- PtZr2S3Se3 (space group P3m1, No. 156): rVV10 formation energy -1.13 eV atom⁻¹